* W at the Σ17 (410)[001] symmetric tilt grain boundary in fcc Cu, most stable site, one solute atom per 0.79 nm²: r2SCAN shortest W-Cu distance from the solute 2.63 Å, Bader charge of the W solute 0.64 e, Hirshfeld magnetic moment of the W solute 0.00 μB, Voronoi volume of the W solute 14.6 Å³